Computed values

crystal & symmetry & system & theory & excess energy per unit surface area vs. the bulk and free H2 molecules [J/m²] \\
\hline
wurtzite Si0.5Ge0.5 & P6_3mc, #186 & (10-10) slab, 10.1 Å slab, dangling bonds saturated with H & r2SCAN meta-GGA & 0.219 \\
hexagonal-diamond Ge & P63/mmc & (11-20) surface, 6.0 Å film, hydrogen-capped & SevenNet-l3i5+D3(BJ) (machine-learned potential) & 0.596 \\